First-principles data

Q: What does HSE give for a P_i center in Ca3InP3 [Pnma, #62] (remark: further charges may be stable)?
A: The E(+3/+1) - E_VBM is 0.30 eV, the E_CBM - E(+3/+1) is 1.37 eV, the E(+1/0) - E_VBM is 0.65 eV, the E_CBM - E(+1/0) is 1.03 eV, the E(0/−1) - E_VBM is 1.28 eV and the E_CBM - E(0/−1) is 0.40 eV.

Task: estimate the HSE result for a Te_Mo center in ZnMoTeO6 [P2_12_12, #18].
Answer: E(+2/0) - E_VBM 0.96 eV, E_CBM - E(+2/0) 3.17 eV, E(0/−2) - E_VBM 2.76 eV and E_CBM - E(0/−2) 1.37 eV

Task: estimate the r2SCAN with HSE06 band edges result for an O_i center in ilmenite-type CaSnO3 (remark: further charges may be stable).
Answer: E(−1/−2) - E_VBM 3.33 eV and E_CBM - E(−1/−2) 1.46 eV

Task: estimate the HSE result for F on O's site in ZnSO4 [Pnma] (site 4c at 0.13 0.25 0.77) (remark: By its imaginary polar vibration the perfect crystal would distort at 0 K, and these numbers are for the undistorted form).
Answer: E(+1/−1) - E_VBM 3.52 eV and E_CBM - E(+1/−1) 2.71 eV

Task: estimate the r²SCAN result for N on O's site next to a vacancy of O in monoclinic HfO2 [P21/c] (remark: N_O–v_O(+6) may not be converged; the host may rearrange around N_O–v_O(+5)).
Answer: E(+6/+5) - E_VBM 0.26 eV

Task: estimate the r2SCAN with HSE06 band edges result for a Mo_As center in AgSnO(AsO4) [C2/c, #15] (remark: further charges may be stable).
Answer: E(+1/0) - E_VBM 2.00 eV and E_CBM - E(+1/0) 0.29 eV

Q: What does DD-RSH-CAM give for an O_i center in Sm(IO3)3 [P2_1/c, #14] (remark: 4f levels left out)?
A: The E(+2/0) - E_VBM is 2.74 eV, the E_CBM - E(+2/0) is 3.72 eV, the E(0/−1) - E_VBM is 3.52 eV, the E_CBM - E(0/−1) is 2.94 eV, the E(−1/−2) - E_VBM is 4.12 eV and the E_CBM - E(−1/−2) is 2.34 eV.

Experiment gives SiC (6H, P63mc) a defect level below the conduction band of 80 meV (for P, donor, shallowest level) and a defect level below the conduction band of 80 meV (for P, donor, hexagonal Si site).
Q: What does r2SCAN with HSE06 band edges give for a P_Si center in 15R-SiC (Wyckoff site 3a, x = 0, y = 0, z = 0.27)?
A: The E(+1/0) - E_VBM is 2.81 eV and the E_CBM - E(+1/0) is 0.05 eV.